Computed values

At the PBEsol level, Sr2LaTaO6 in C2/m (on the lattice of Ba2LaTaO6) shows a calculated energy band gap of 3.53 eV.

At the r2SCAN level, AlPt₂Mg in P4/mmm shows a second-order elastic constant C33 of 226.7 GPa, a second-order elastic constant C44 of 91.76 GPa, a polycrystalline Poisson's ratio ν (Hill average) of 0.311, a longitudinal sound velocity vl (polycrystalline) of 4.722 km/s, a transverse sound velocity vt of the polycrystalline aggregate of 2.475 km/s and an elastic Debye temperature θD of 336.1 K.

At the HISS level, antiperovskite Sc3InN in Pm-3m (-3% uniaxial strain along [111]) shows a lowest zone-center optical phonon frequency (negative if imaginary) of 159.1 1/cm.

At the AM05 level, Rb2HfCl4Br2 in I4/mmm (remark: doubtful) shows a CBM effective mass of 1.54 m₀.

According to r2SCAN, MoRbTeO₆ in P312 (under uniaxial strain of +1% in the [0001] direction) has a calculated energy band gap of 0.00 eV.

According to PBEsol, AlInZn₃SeS₅ in R3 has a transverse sound velocity vt of the polycrystalline aggregate of 2.504 km/s and an elastic Debye temperature θD of 298.6 K.

At the MACE-MPA-0 (machine-learned potential) level, Si₅C₃ in Amm2 (at 4 GPa) shows a V/N of 12.2 Å^3/atom.

According to PBEsol, Sc₂MgO₄ in Cmcm has a lowest zone-center optical phonon frequency (negative if imaginary) of -35.74 1/cm, an average high-frequency dielectric constant of 4.563 and an isotropically averaged refractive index n(λ → ∞) of 2.136.